Computed values

ωB97X-D3(BJ) run on the transition state of the gas-phase silylation NbBr5 + SiH2Cl2 → Nb(SiHCl2)Br4 + HBr, singlet path finished: breaking Nb–Br bond length = 3.00 angstrom, Mayer bond order of the breaking Nb–Br bond = 0.45, breaking H–Si bond length = 2.01 angstrom, Mayer bond order of the breaking H–Si bond = 0.11, length of the developing niobium–silicon bond = 2.70 angstrom, Mayer bond order of the incipient Nb···Si bond = 0.82